Computed values

orthorhombic Al11Ni6La5 (space group #65); DFT-r2SCAN; perceptual lightness L* 80; a* value -1; b* value 1; CIELAB chroma 1
W2MnB2 (space group Immm); DFT-r2SCAN; perceptual lightness L* 79; a* value 1; b* value 5; CIELAB chroma 6